## Ge2ZrTiO6 (R3m)
LAK results
remark: doubtful: it includes the strain energy of another functional's geometry
heat of formation: -2.56 eV/atom

## NbSiC2 (R3m)
GGA-PBEsol results
heat of formation: 0.12 eV/atom

## YCeNa₂Se₄ (C2/m, monoclinic)
MACE-MPA-0 (machine-learned potential) results
heat of formation: -1.67 eV/atom

## NbHf₂TiO₈ (Cmmm, orthorhombic)
MACE-MPA-0 (machine-learned potential) results
heat of formation: -3.28 eV/atom

## TiZr₂HfO₈ (R3̄m, rhombohedral)
MACE-MPA-0 (machine-learned potential) results
heat of formation: -3.36 eV/atom

## Hf₂Al₄C₅ (R3̄m, rhombohedral)
r2SCAN+SOC results
remark: doubtful: it includes the strain energy of another functional's geometry
heat of formation: -0.58 eV/atom

## Mn₇BaO₁₂ (Im3̄, cubic)
PBE+U results
heat of formation: -2.10 eV/atom

## Gd₄B₂C₃ (Pbam, orthorhombic)
PBE+U results
heat of formation: -0.16 eV/atom